{"formula": "B for Si in plane 3 (site 4, with 4 Si as neighbours) at a contact of amorphous Ti0.50Si0.50 on Si, sample 14", "xc": "r2SCAN (VASP, unrelaxed, k points: 2)", "segregation energy with respect to a bulk site [eV]": -0.62, "change in electron Schottky barrier height [eV]": 0.331}
{"formula": "As for Ge in the film (site 7, with 8 Ti and 1 Si as neighbours) at a contact of amorphous Ti0.62(Si,Ge)0.38 on Si0.5Ge0.5, sample 1", "xc": "HSE06 + SOC", "segregation energy with respect to a bulk site [eV]": -1.49, "change in electron Schottky barrier height [eV]": 0.01}